{"formula": "Mg8ZnGa2", "sg": "No. 71", "xc": "r²SCAN", "real dielectric function ε1(633 nm)": -26, "ε″(633 nm)": 40}
{"formula": "La2NiSn3", "sg": "No. 25", "xc": "r²SCAN", "real dielectric function ε1(633 nm)": 1.1, "ε″(633 nm)": 16}
{"formula": "Rh4Zn2GaSi", "sg": "No. 123", "xc": "r²SCAN", "real dielectric function ε1(633 nm)": 4.0, "ε″(633 nm)": 18}
{"formula": "TiPd4In3", "sg": "No. 123", "xc": "r²SCAN", "real dielectric function ε1(633 nm)": 1.6, "ε″(633 nm)": 28}
{"formula": "FeRuRhSi", "sg": "F-43m", "xc": "r²SCAN", "real dielectric function ε1(633 nm)": 18, "ε″(633 nm)": 23}
{"formula": "ordered Hf0.5Zr0.5Ir", "sg": "No. 63", "xc": "r²SCAN", "real dielectric function ε1(633 nm)": 5.6, "ε″(633 nm)": 22}
{"formula": "Lu5Ga3O", "sg": "No. 140", "xc": "r²SCAN", "real dielectric function ε1(633 nm)": -6.7, "ε″(633 nm)": 18}
{"formula": "Hf2Co", "sg": "No. 12", "xc": "r²SCAN", "real dielectric function ε1(633 nm)": 2.3, "ε″(633 nm)": 24}